Simulation summary

## Li2PtSn (F-43m)
r2SCAN meta-GGA results
density: 8.68 g/cm³
E_hull (compound itself excluded from the hull): -58 meV/atom
cohesive energy: 3.71 eV atom⁻¹
DOS at EF: 0.32 per eV per atom

## Ta2BTe2 (P-3m1)
the learned potential PET-MAD, at its own relaxed structure and not DFT's results
MLIP-relaxed volume: 20.47 Å³/atom
MLIP formation energy of the MLIP-relaxed structure: -0.582 eV atom⁻¹
energy above hull (E_hull) from relaxation with only a machine learning interatomic potential: 33 meV/atom